DFT results

crystal; space group; case; method; remark; result
zircon-type scandium orthovanadate; I41/amd; Pd atom occupying a vanadium lattice site (Pd(V)), 1-in-8 replacement; hybrid DFT (HSE06); -; "calculated energy gap between occupied and unoccupied states 1.824 eV; cell spin magnetic moment 1 μB; largest atomic spin magnetic moment 0.337 μB"
zinc metasilicate (ZnSiO3); Ibam; Nb atom occupying a Zn lattice site (Nb(Zn)), 25% Nb doping; DFT (PBEsol); doubtful: the moment doesn't fit the electron count, so bands are partly filled on this k-mesh; "cell spin magnetic moment 2.781 μB; largest atomic spin magnetic moment 1.300 μB"
ordered In0.8Ga0.2Te0.6Se0.4; R-3m; (11-20) face, 4.2 Å thick; WC; -; average DOS within approximately ±0.2 eV of the Fermi level 0.145 states/eV per atom
SrGaBi; Pnma; (010) face, 9.7 Å thick; DFT (r2SCAN); -; "⟨dNN⟩ 2.945 angstrom; film thickness (nucleus to nucleus) 7.894 angstrom; closest atom–atom distance 2.670 angstrom"
Au3Ag2In3; C2/m; Pb atom occupying an In lattice site (Pb(In)) (next to 4 Ag and 6 Au), 1-in-9 replacement; WC; doubtful: it includes the strain energy of another functional's geometry; energy of substitution 0.58 eV
RhCo4Ga5; P4/mmm; (110) surface, 4.1 Å film; DFT (PBEsol); -; "average DOS within approximately ±0.2 eV of the Fermi level 1.384 states/eV per atom; spin polarization P close to the Fermi level -63.15 %; largest atomic spin magnetic moment 0.888 μB"
Sc5Co2; C2/c; (110) face, 10.8 Å thick; DFT-LDA; doubtful: it includes the strain energy of another functional's geometry; surface energy per unit area 1.49 J/m2
Sc3GeS2; -; (001) film, about 11 Å thick ({110} on the underlying cubic axes); DFT (PBEsol); -; average DOS within approximately ±0.2 eV of the Fermi level 0.396 states/eV per atom
La2Pd3AuAs4; P-4m2; neutral O interstitial defect (O(i)), 30-atom cell, μi = μi(pure element); DFT (r2SCAN); -; defect formation enthalpy ΔHf -2.00 eV
CaCo2Si2N; I4/mmm; P atom occupying a N lattice site (P(N)), 1-in-5 replacement; DFT (r2SCAN); -; "a-axis length 3.755 angstrom; lattice constant c 12.00 angstrom; average bond length at the dopant site (2 nearest neighbors) 2.184 angstrom; per-atom volume change ΔV/V0 4.445 %"
Nb4O5; P42/nmc; (001) face, 4.8 Å thick; BLYP; -; average DOS within approximately ±0.2 eV of the Fermi level 0.576 states/eV per atom
strontium tetrafluoroberyllate (SrBeF4); P21/c; Ga atom occupying a Be lattice site (Ga(Be)), 1-in-8 replacement; hybrid DFT (HSE06); -; "calculated largest Eg near the Fermi energy 5.157 eV; calculated energy gap between occupied and unoccupied states 2.389 eV; cell spin magnetic moment 1 μB"
namansilite (NaMnSi2O6); -; neutral Na vacancy (V(Na)), 40-atom host supercell; DFT (r2SCAN); -; "cell spin magnetic moment 15 μB; largest atomic spin magnetic moment 3.448 μB"
GaSF; R3m; sheet, 1 layer; r2SCAN+D3(BJ); doubtful; ionization potential (IP) 7.37 eV
Nb5Mo4; I4/mmm; (110) surface, 20.4 Å film; hybrid DFT (HSE06); doubtful: it includes the strain energy of another functional's geometry; surface energy per unit area 2.70 J/m2
niobium diboride (NbB2); P-3m1; W atom occupying a Nb lattice site (W(Nb)), 1-in-18 replacement; DFT (r2SCAN); -; energy of substitution 2.07 eV
Sc2Zn3Si; Fmmm; -; DFT (PBEsol); -; mean atomic volume 16.3 A^3/atom
bismuth triselenide (Bi2Se3); P21/m; (100) face, 21.7 Å thick; WC; -; ionization potential (IP) 5.60 eV
TiNi2Al5; -; (100) film, about 8 Å thick (on the ordered crystal's own axes), with Si for the outermost Al; DFT (PBEsol); -; average DOS within approximately ±0.2 eV of the Fermi level 0.517 states/eV per atom
VCo2NiSi5; Imm2; -; SevenNet-0 (machine-learned potential); -; lowest optical-branch frequency at the BZ center (negative for an imaginary mode) 76.00 cm^-1
ordered CoAl0.75Ga1.25; P-43m; -; PET-OMat-S (machine-learned potential); -; B0 113 GPa
RbH2SeI; Pmma; S atom occupying an I lattice site (S(I)), 1-in-8 replacement; DD-r2SCANH; -; "calculated largest Eg near the Fermi energy 3.561 eV; cell spin magnetic moment 1 μB; largest atomic spin magnetic moment 0.221 μB"
Rh2ZnSn4; R-3m; Ga atom occupying a Zn lattice site (Ga(Zn)), 1-in-4 replacement; DFT (PBEsol); -; average DOS within approximately ±0.4 eV of the Fermi level 0.436 states/eV per atom
Sc2Pd2Ga; Immm; (100) face, 4.3 Å thick; hybrid DFT (HSE06); -; average DOS within approximately ±0.2 eV of the Fermi level 0.469 states/eV per atom
Ba2ZrMoO6; I4/mmm; -; PBEsol+DMFT; -; "highest long-lived on-site d-electron moment in the paramagnetic (PM) phase 1.620 μB; largest instantaneous d-electron local moment 2.093 μB"
Sc3TiNi3Pd; C2/c; -; DFT (PBEsol); -; "average DOS within approximately ±0.4 eV of the Fermi level 0.859 states/eV per atom; mixing enthalpy with respect to I4/mmm Sc3TiPd4 and I4/mmm Sc3TiNi4 10.27 meV/atom"
CaMgP2Se6; -; neutral Se vacancy in a sheet, 30-atom cell; AM05; doubtful; electron affinity χ 3.95 eV
Lu3Sc3In2O; Fmm2; -; TM; -; average DOS within approximately ±0.4 eV of the Fermi level 0.957 states/eV per atom
In2SnBr2I2; C2/m; (010) face, 10.8 Å thick; DFT (r2SCAN); -; ionization potential (IP) 5.14 eV
PbSnSe2; C2/m; -; DFT (PBEsol); -; mean atomic volume 27.3 A^3/atom
MgHf2Zr; P4mm; (110) face, 8.8 Å thick; SCAN+rVV10; -; average DOS within approximately ±0.2 eV of the Fermi level 0.983 states/eV per atom
YbIr; -; (110) film, ~12 Å thick; MS-B86bl; -; work function 3.29 eV